Computed values

Compound, Symmetry, System, Theory, Result
triclinic Ir2Co2PtAl5, P-1, "Si-on-Al substitution (SiAl) (next to 6 Al, 3 Co, 4 Ir and 1 Pt), substitution level 1/15", r²SCAN, substitution energy 0.73 eV
trigonal ZrTaCSn (10-10), P-3m1, 11.4 Å slab, HSE06, WF 3.60 eV